{"compound": "tetragonal Nb-Cu compound NbCu3", "space_group": "#129", "system": "cell parameters taken from NbAu3", "method": "DFT-r2SCAN", "mean bond length between the Cu site and its 10 nearest neighbours [Å]": 2.857}